formula	space group	theory	states at the Fermi level [per eV per atom]
Sc3AgAl	Cmcm, orthorhombic	DFT-r2SCAN	0.69
La2Y3Ga4	P2_1/c, monoclinic	DFT-r2SCAN	0.68
Pu2NiSb4	P-4m2, tetragonal	r²SCAN+rVV10	0.52
Sr4Ir2In3	C2/m, monoclinic	DFT-r2SCAN	0.57
La4Ni2Sn5	C2/m, monoclinic	DFT-r2SCAN	0.53
SrFe4Sb12	Im-3, cubic	DFT-r2SCAN	0.28
Y6GeSe5	C2/m, monoclinic	DFT-r2SCAN	0.40
SrRuIrB2	I-4m2, tetragonal	DFT-r2SCAN	0.30
CaScIn2	Fm-3m	DFT-r2SCAN	0.50
MnNiRhPt	Pmmm, orthorhombic	DFT-r2SCAN	0.69
La5InTe4	I4/m	r²SCAN+rVV10	0.45
BiNb3Te3	P6_3/m, hexagonal	r²SCAN+rVV10	0.36
LaAgAl	Imm2	DFT-r2SCAN	0.53
Ba6As2PTe	P2_1/c, monoclinic	r²SCAN+rVV10	0.31
FeRhPt2	Cmmm, orthorhombic	DFT-r2SCAN	0.83
Y2PdCu4Ga3	P-4m2, tetragonal	DFT-r2SCAN	0.54